Formula & Space group & Method & Mean first-shell distance ⟨R⟩ for the Pb site [Å] \\
\hline
Pb4Zn2N2AsP & Pm & HSE06 & 2.506 \\
Pb₅Ir₂ & C2/c, #15 & r2SCAN & 3.294 \\
Pb₂SbTe₂Se & Pm, #6 & r2SCAN+rVV10 & 3.159 \\